DFT results

Formula & Space group & Case & Theory & Remark & Direct MPE electron capture cross section at 300 K (initial charge 0) [cm²] & Direct MPE electron capture cross section at 150 K (initial charge 0) [cm²] & Direct MPE electron capture cross section at 450 K (initial charge 0) [cm²] & Nonradiative electron capture coefficient at 300 K, direct multiphonon emission, for a center initially in charge state 0 [cm³/s] & Local Arrhenius activation energy of the electron-capture cross-section σ$_n$ at about 300 K, trap charge 0 before capture [eV] \\
\hline
diamond cubic Si & Fd-3m & Au on Si's site next to Sb on Si's site, net spin 2 μB at charge 0 and 1 μB at charge -1 & HSE06 + one-dimensional multiphonon theory & the spin is unsure; from an extrapolated curve; such values missed their lab check badly, and real capture can be far faster & 4.1e-17 & 6.4e-18 & 8.1e-17 & 8.5e-10 & 0.05 \\